Computed values

- L12 HoGa3, (111) slab: r²SCAN surface energy γ 0.95 J m⁻²
- Sc2MgN [R-3m], (0001) surface: r²SCAN surface energy γ 1.03 J m⁻²
- OsSi2P4 [Cc], (010) surface: r²SCAN surface energy γ 1.70 J m⁻²
- TiVGe [P4/nmm], (001) slab: r²SCAN surface energy γ 1.99 J m⁻²
- Pb12HgZr11O36 [P1], (10-1) slab: r²SCAN surface energy γ 0.90 J m⁻²
- double perovskite Ba2YNbO6, (311) slab: r²SCAN surface energy γ 1.34 J m⁻²
- ZnTeO4 [P21/c], (11-1) surface: r²SCAN surface energy γ 0.94 J m⁻²
- Mg32TeSe25S6 [P-6m2], (10-10) slab: r²SCAN surface energy γ 0.67 J m⁻²
- Pd7Te3 [C2/m], (20-1) slab: r²SCAN (remark: perhaps lowered by a distortion) surface energy γ 0.45 J m⁻²
- Ti2FeCo3Sn2 [Pn-3m], (210) slab: r²SCAN surface energy γ 2.03 J m⁻²
- LaInTe2 [R-3m], (0001) slab: r²SCAN+rVV10 (remark: may be polar) surface energy γ 0.57 J m⁻²
- LiAl2SbO6 [R3], (11-26) slab: r²SCAN surface energy γ 1.79 J m⁻²